rev-vdW-DF2 predicts that GeSSe (space group P2₁/m, #11) has a lowest zone-centre optic mode frequency (negative when imaginary) of 81.66 cm^-1.